DFT results

Task: estimate the vdW-DF-cx result for a neutral S-on-Se antisite in In2Ga2S3Se [P3m1] (under +1.5% of biaxial strain in the (0001) plane, 32-atom cell, from the pure elements) (remark: doubtful: it includes the strain energy of another functional's geometry).
Answer: E_f -0.4 eV

Task: estimate the PET-MAD-S 1.6 (machine-learned potential) result for neutral S on the Mo site (SMo) (site 1 of 2) in orthorhombic NbWMo2S8 [#25] (24-atom simulation cell, with respect to the elemental phases) (remark: doubtful: it includes the strain energy of another functional's geometry).
Answer: E_f 6.0 eV

Task: estimate the DFT-PBE result for a neutral Zn vacancy (VZn) in rhombohedral MgZnO2 [#166] (biaxial ε∥ = -1.6% in (0001) ({111} in cubic indices), 28 atoms/cell, μi from the pure elements).
Answer: E_f 4.6 eV

Q: What does PET-OMAD-S+D3(BJ) (machine-learned potential) give for a neutral Se vacancy (site 2 of 3) in In4Se3S [P3m1] (32-atom cell, from the pure elements)?
A: The E_f is 2.3 eV.

Q: What does DFT-PBEsol give for a neutral Nb vacancy (site 1 of 2) in KBa2Nb3O9 [P-3m1] (30-atom cell, from the pure elements) (remark: doubtful)?
A: The E_f is 7.1 eV.

Task: estimate the vdW-DF-cx result for a neutral Se vacancy (site 2 of 3) in Sb4SSe3I4 [Pm] (24-atom cell, from the pure elements) (remark: doubtful: it includes the strain energy of another functional's geometry).
Answer: E_f 1.6 eV

Task: estimate the DFT (LDA) result for a neutral La interstitial in L12 LaSn3 [Pm-3m] (32-atom cell, La-rich) (remark: doubtful: it includes the strain energy of another functional's geometry).
Answer: E_f 0.0 eV

Task: estimate the DFT (LDA) result for a neutral Si-on-Pd antisite (4-fold site) in Pd2Si [P31m] (27-atom cell, Pd-rich).
Answer: E_f 4.9 eV

Task: estimate the MACE-MPA-0+D3(BJ) (machine-learned potential) result for a neutral H interstitial in InGaS2 [P-6m2] (32-atom cell, from the pure elements).
Answer: E_f 0.4 eV

Task: estimate the PBE+D3(BJ) result for neutral Bi on the Br site (BiBr) in monoclinic Sb2BiBrI2 [#4] (36-atom simulation cell, with respect to the elemental phases) (remark: doubtful).
Answer: E_f 0.6 eV

Task: estimate the r2SCAN+SOC result for a neutral W vacancy (VW) in orthorhombic WPt2 [#71] (supercell of 27 atoms, under platinum-rich conditions) (remark: doubtful: it includes the strain energy of another functional's geometry).
Answer: E_f 1.4 eV

Task: estimate the MACE-MPA-0 (machine-learned potential) result for a neutral In vacancy (site 1 of 3) in In3Ga2AlN6 [P3m1] (36-atom cell, from the pure elements).
Answer: E_f 5.0 eV

Task: estimate the PET-OMat-S+D3(BJ) (machine-learned potential) result for neutral Se on the S site (SeS) in trigonal Ga4TeSe2S [#156] (32-atom simulation cell, with respect to the elemental phases).
Answer: E_f 0.2 eV

Task: estimate the DFT-PBEsol result for neutral Zn on the Cd site (ZnCd) (site 3 of 3) in trigonal CdZnS2 [#156] (36-atom simulation cell, with respect to the elemental phases).
Answer: E_f -0.5 eV

Task: estimate the DFT (LDA) result for neutral S on the Se site (SSe) (next to 3 Sc) in trigonal ScNbS2Se2 [#156] (24-atom simulation cell, with respect to the elemental phases) (remark: doubtful: it includes the strain energy of another functional's geometry).
Answer: E_f -0.2 eV

Q: What does SevenNet-0 (machine-learned potential) give for a neutral Zr vacancy (VZr) (site 1 of 2) in tetragonal Zr2GeSiO8 [#82] (24-atom simulation cell, with respect to the elemental phases)?
A: The E_f is 16.0 eV.

Task: estimate the MACE-MPA-0 (machine-learned potential) result for neutral Os on the S site (OsS) in erlichmanite (osmium disulfide) (supercell of 24 atoms, under sulfur-rich conditions).
Answer: E_f 4.8 eV

Task: estimate the DFT-PBEsol result for a neutral N self-interstitial (N_{i}) in orthorhombic GaAlN2 [#21] (biaxial ε∥ = -1.5% in (110) ({100} in cubic indices), 32 atoms/cell, μi from the pure elements).
Answer: E_f 4.9 eV

Q: What does DFT-PBEsol give for a neutral Se vacancy (VSe) in hexagonal WMoSe2Te2 [#187] (24-atom simulation cell, with respect to the elemental phases) (remark: doubtful: it includes the strain energy of another functional's geometry)?
A: The E_f is 3.5 eV.

Q: What does r2SCAN+rVV10 give for neutral Mo on the Te site (MoTe) in trigonal Mo2S3Te [#156] (24-atom simulation cell, with respect to the elemental phases)?
A: The E_f is 3.5 eV.

Q: What does PBE+D3(BJ) give for a neutral S vacancy (site 1 of 4) in W2MoS4Se2 [Cm] (27-atom cell, from the pure elements)?
A: The E_f is 3.3 eV.

Q: What does DFT-PBEsol give for neutral Ge on the Mg site (GeMg) (next to 1 Ge and 2 Si) in orthorhombic Ba4Mg2In2Si3Ge [#42] (24-atom simulation cell, with respect to the elemental phases)?
A: The E_f is -0.4 eV.

Task: estimate the PBE+D3 result for a neutral Bi vacancy (site 3 of 3) in BiTe [P-3m1] (36-atom cell, Bi-rich) (remark: doubtful: it includes the strain energy of another functional's geometry).
Answer: E_f 1.6 eV

Task: estimate the DFT-PBEsol result for a neutral Ag vacancy (VAg) in monoclinic AgCuAl2 [#10] (32-atom simulation cell, with respect to the elemental phases) (remark: doubtful: it includes the strain energy of another functional's geometry).
Answer: E_f 0.9 eV

Q: What does rev-vdW-DF2 give for a neutral Y self-interstitial (Y_{i}) in monoclinic yttrium tantalate (YTaO4) [#4] (24-atom simulation cell, with respect to the elemental phases) (remark: doubtful: it includes the strain energy of another functional's geometry)?
A: The E_f is 3.2 eV.

Q: What does DFT (LDA) give for a neutral Ge vacancy (site 1 of 2) in SnGe2S3 [P3m1] (24-atom cell, from the pure elements)?
A: The E_f is 0.7 eV.

Q: What does DFT-PBE give for a neutral Co vacancy (VCo) in tetragonal KCoO2 [#82] (32-atom simulation cell, with respect to the elemental phases) (remark: doubtful)?
A: The E_f is 2.6 eV.

Task: estimate the rev-vdW-DF2 result for a neutral F interstitial in WMoTe4 [P-6m2] (24-atom cell, from the pure elements).
Answer: E_f -1.1 eV

Task: estimate the AM05 result for a neutral Rh vacancy (VRh) in orthorhombic RhAl5 [#38] (supercell of 36 atoms, under rhodium-rich conditions) (remark: doubtful: it includes the strain energy of another functional's geometry).
Answer: E_f 2.8 eV

Task: estimate the DFT-r2SCAN result for a neutral H interstitial in Nb2SSe3 [P-6m2] (36-atom cell, from the pure elements) (remark: doubtful: it includes the strain energy of another functional's geometry).
Answer: E_f -0.7 eV

Task: estimate the MACE-MPA-0 (machine-learned potential) result for a neutral Sn vacancy (VSn) (next to 3 S and 3 Se) in rhombohedral Sn4S5Se3 [#160] (24-atom simulation cell, with respect to the elemental phases).
Answer: E_f 4.7 eV

Task: estimate the DFT-r2SCAN result for a neutral interstitial H atom (H_{i}) in MnP-type tungsten phosphide (supercell of 32 atoms, under phosphorus-rich conditions) (remark: doubtful: it includes the strain energy of another functional's geometry).
Answer: E_f 1.0 eV